- tetragonal (P42/nmc) HfO2 with Y on 6.25% of the cation sites and compensating vacancies on 1.56% of the O sites, clamped to the polar phase's (111) plane at -1% biaxial strain, in its own lowest orientation, one quasi-random Hf30Y2O63 cell: HSE06 on r2SCAN+rVV10 geometries (remark: not checked against measurements; the tetragonal cell is distorted, and is tetragonal only on average) highest filled level relative to the polar Pca21 film's (aligned at the anions) -0.09 eV, lowest empty level relative to the polar Pca21 film's (aligned at the anions) 1.17 eV
- bare iridium (111) substrate, band of the antisymmetric C-H stretch of CH2 bonded to C and Ir (one mode per cell) at the reacting site before the step ZnEt* → Zn* + Et* (earlier: ZnEt2 dissociates at its bond to Et), 1.0 nm² supercell: GGA-PBEsol (remark: such values missed their lab check in r2SCAN+rVV10) harmonic wavenumber 2995 cm-1
- fcc Cu with interstitial H at its Σ5 (310)[001] symmetric tilt grain boundary, boundary decorated with one H atom per 0.20 nm², elongated along its normal at 0 K with the cross-section held fixed, bicrystal cell of 40 sites, smallest width 3.6 Å, interboundary distance 12 Å: RPBE (remark: not checked against measurements) change in the ideal tensile strength from the clean boundary's -12.2 %
- am-Ga₂O₃, O atom (neighbours Ga at 1.81 Å (which has 4 O), Ga at 1.87 Å (5 O), Ga at 2.03 Å (6 O); 3.82 Å from the defect) at interstitial H (charge -1; as H on metal; nearest metals Ga at 1.6 Å, Ga at 1.8 Å, Ga at 2.8 Å, Ga at 2.8 Å and Ga at 3.0 Å): r2SCAN ΔSCF (remark: not checked against measurements; a learned potential made the glass; usually not the lowest form at this charge; includes a lasting rearrangement of the glass; without the cell's charged background, about 0.2 eV higher per unit of positive charge) core-level O 1s binding-energy shift (relative to its element's mean in the defect-free film) 0.24 eV
- unterminated 4H-SiC(112̄0) surface, Hf atom (bonded to 4 N, and to C of the surface) of intact adsorbed Hf(NMe2)4, surface concentration Γ = 0.93 nm⁻²: r2SCAN ΔSCF on r2SCAN+rVV10 geometries (remark: not checked against measurements; partly dissociated, with a bond stretched by over 18%; less sure, as electrons probably drifted into a level that the hole pulls down; less sure for a transition metal in a compound) core-level Hf 4f7/2 binding-energy shift (relative to Hf bonded to 4 N in gaseous Hf(NMe2)4) 2.10 eV, final-state (screening) part of the Hf 4f7/2 shift (relative to Hf bonded to 4 N in gaseous Hf(NMe2)4) -1.72 eV
- In-Ga-O in the amorphous phase (In:Ga at. ratio 2:1), O atom (bonded to 3 In and 1 Ga; 2.85 Å from the defect) at an O vacancy holding one H (charge +1; as H on metal; the missing O was bonded to 2 In and 1 Ga; nearest metals Ga at 1.9 Å, In at 2.1 Å, In at 2.2 Å, In at 3.4 Å and In at 3.6 Å): LAK on r2SCAN geometries (remark: such values missed their lab check; a learned potential made the glass) quadrupole coupling C_Q of ¹⁷O 2.20 MHz
- dissociation of adsorbed CH₃C(CH₂)NH₂ into adsorbed CH₃C(CH)NH₂ and H on Pt(111): harmonic transition-state theory on RPBE//rev-vdW-DF2 log10 of the forward rate constant in s⁻¹ (200 °C) 3.6, log10 of the forward rate constant in s⁻¹ (300 °C) 5.3, log10 of the forward rate constant in s⁻¹ (400 °C) 6.5, log10 of the backward rate constant in s⁻¹ (300 °C, per site at unit coverages) 6.2, log10 of the reaction probability per collision from the gas (300 °C) -8.5
- the aqueous cleavage of the Si-Si bond of Si(SiH3)(OH)2-SiH3 (a cluster model of silicon) by F⁻, 1 further explicit water, etchant at 1 mol/L, associative path: ωB97M-V/C-PCM//B3LYP-D4 (remark: this method missed its lab check; the change with temperature is unreliable; with so few waters the barrier may be far off) log10 of the Eyring rate per bond in s⁻¹ (80 °C, 1 mol/L of etchant) 10.1
- protonolysis reaction Si(OCH₃)(OH)₃(g) + H₂O(g) → Si(OH)₄(g) + CH₃OH(g): transition-state theory with Eckart tunneling on PW6B95-D3(BJ)//ωB97X-D3(BJ) (remark: the same calculation in ωB97M-V missed its lab check on rates) log10 of the rate constant in cm³ molecule⁻¹ s⁻¹ (100 °C, high-pressure limit) -25.7, log10 of the rate constant in cm³ molecule⁻¹ s⁻¹ (200 °C, high-pressure limit) -23.4, log10 of the rate constant in cm³ molecule⁻¹ s⁻¹ (300 °C, high-pressure limit) -21.9, log10 of the rate constant in cm³ molecule⁻¹ s⁻¹ (400 °C, high-pressure limit) -20.8
- gaseous Fe(CO)4(PH3), name: tetracarbonyl(phosphine)iron: G0W0@ωB97X-D3(BJ)//ωB97X-D3(BJ) (remark: not checked against measurements) binding energy of occupied level 13 (counted from the highest, with levels of like energy grouped) 19.3 eV, binding energy of occupied level 14 (counted from the highest, with levels of like energy grouped) 22.3 eV, binding energy of occupied level 15 (counted from the highest, with levels of like energy grouped) 34.4 eV
- GaN(101̄0), clean except for one Si in the nearest like top site not bonded to the site, reaction CH3* + H* → CH4(g) (recombinative desorption) at two bonded surface atoms (Ga-CH3 and N-H), surface cell area 1.32 nm²: RPBE//r2SCAN+rVV10 (remark: not checked against measurements) reaction energy (to the separated products) 1.11 eV, reaction energy (to the adsorbed products, before desorption) 1.24 eV, desorption energy of the gaseous product -0.12 eV
- gaseous WCl5(NHtBu)⁻, doublet, anion of: (tert-butylamido)pentachlorotungsten: ωB97X-D3(BJ) largest Cl-W-N angle 175 degrees